| Crystal | Symmetry | Functional | Result |
|---|---|---|---|
| Fe1 O24 P6 Ti5 | P1 | r2SCAN+U | second-order elastic constant C45 -7.8 GPa; second-order elastic constant C46 -3.9 GPa; second-order elastic constant C56 7.8 GPa |
| C30H24Cl6N4O8Zn2 | P-1 | r2SCAN+rVV10 | second-order elastic constant C45 -3.2 GPa; second-order elastic constant C46 0.4 GPa; second-order elastic constant C56 -3.3 GPa |
| C2 La2 S1 | C2/c | r2SCAN meta-GGA | second-order elastic constant C44 36.4 GPa; second-order elastic constant C55 44.4 GPa; second-order elastic constant C66 64.0 GPa; second-order elastic constant C15 3.2 GPa; second-order elastic constant C25 -15.9 GPa; second-order elastic constant C35 23.9 GPa |
| Y7Ta3O18 (yttrium tantalum oxide) | P-1 | r2SCAN meta-GGA | second-order elastic constant C11 275 GPa; second-order elastic constant C12 102 GPa; second-order elastic constant C13 121 GPa; second-order elastic constant C22 263 GPa; second-order elastic constant C23 127 GPa; second-order elastic constant C33 325 GPa |
| O9 Sb1 V3 | Cc | r2SCAN meta-GGA | second-order elastic constant C46 5.6 GPa |
| Ge2 La6 Se3 Si1 | C2/m | r2SCAN+rVV10 | second-order elastic constant C44 60.8 GPa; second-order elastic constant C55 30.8 GPa; second-order elastic constant C66 26.8 GPa; second-order elastic constant C15 15.5 GPa; second-order elastic constant C25 -6.8 GPa; second-order elastic constant C35 -7.3 GPa |
| Mg-Zn-Ga compound MgZn2Ga8 | C2/m | r2SCAN meta-GGA | second-order elastic constant C46 -1.4 GPa |
| ScHfNi2 | Fm-3m | r2SCAN meta-GGA | second-order elastic constant C11 209 GPa; second-order elastic constant C12 107 GPa; second-order elastic constant C44 51.9 GPa |